r2SCAN+rVV10 with HSE06 band edges run on monolayer arsenene/CuZn(110) (remark: this method failed a lab check: a barrier's change between two contacts, against spectra) finished: n-type Schottky barrier height = 0.563 eV, p-type Schottky barrier height = 1.542 eV
r²SCAN run on Ta3Au contact to AlN(0001) finished: interfacial energy = 2.10 J m⁻²
r2SCAN+rVV10 run on orthorhombic FeAs2(101)/cubic Ge(110) junction finished: W_sep = 2.00 J m⁻², minimum distance across the interface d_min = 2.41 Å, interfacial dipole energy = 0.07 eV
HSE06 + spin-orbit coupling run on Al0.4375Ga0.5625As0.5625P0.4375/In0.125Al0.875P on GaAs(001) finished: conduction band lineup (In0.125Al0.875P measured from Al0.4375Ga0.5625As0.5625P0.4375) = -0.387 eV, valence band lineup (Al0.4375Ga0.5625As0.5625P0.4375 measured from In0.125Al0.875P) = 0.472 eV, calculated energy gap of Al0.4375Ga0.5625As0.5625P0.4375 = 1.864 eV, calculated energy gap of In0.125Al0.875P = 1.949 eV
r2SCAN+rVV10 run on cubic HoAs(100)/monoclinic AlGa3N4(010) [wurtzite (11-20)] junction finished: minimum distance across the interface d_min = 2.33 Å, interfacial dipole energy = -0.49 eV
r2SCAN+rVV10 with HSE06 band edges run on hexagonal Cr2AlC(0001)/cubic CaF2(111) Schottky contact (remark: this method failed a lab check: a barrier's change between two metals on one substrate) finished: n-type Schottky barrier height = 2.79 eV, p-type Schottky barrier height = 6.70 eV
r²SCAN run on Pd3B contact to AlN(0001) finished: interfacial energy = 1.84 J m⁻²
r2SCAN+rVV10 run on orthorhombic Cu3Al(100)/cubic GaN(110) junction (remark: this method failed a lab check: work of separation) finished: W_sep = 2.19 J m⁻²
r2SCAN+rVV10 run on SnSe(010) (Cmcm)/cubic CrN(100) junction finished: W_sep = 1.11 J m⁻², minimum distance across the interface d_min = 2.78 Å, interfacial dipole energy = -0.11 eV
r2SCAN with HSE06 band edges run on Sn contact to AlN(000-1) (remark: this method failed its lab check) finished: n-type Schottky barrier height = 3.03 eV, p-type Schottky barrier height = 2.57 eV
r2SCAN+rVV10 run on tetragonal YSi2(001)/hexagonal CuScO2(11-20) junction finished: minimum distance across the interface d_min = 1.81 Å, interfacial dipole energy = 1.96 eV
r2SCAN+rVV10 run on rhombohedral KLuS2(0001)/cubic InSb(110) junction finished: W_sep = 0.24 J m⁻², minimum distance across the interface d_min = 3.49 Å, interfacial dipole energy = -2.41 eV
r2SCAN+rVV10 with HSE06 band edges run on tetragonal InGaAs2(100) [zincblende (110)]/cubic TiCoSb(110) interface finished: valence band lineup (InGaAs2 measured from TiCoSb) = -0.15 eV, conduction band lineup (InGaAs2 measured from TiCoSb) = -0.99 eV
r2SCAN+rVV10 run on P63/mmc Ti2InN(0001) on Fdd2 Au2O3(010) finished: minimum distance across the interface d_min = 1.90 Å, interfacial dipole energy = -1.27 eV
r2SCAN+rVV10 run on hexagonal SrAg5(10-10)/rhombohedral CuCrO2(1-102) junction (remark: this method failed a lab check: work of separation) finished: W_sep = 1.57 J m⁻²
r2SCAN+rVV10 run on cubic BeSe(110)/cubic AlAs(110) junction finished: W_sep = 0.18 J m⁻², minimum distance across the interface d_min = 2.25 Å, interfacial dipole energy = -0.16 eV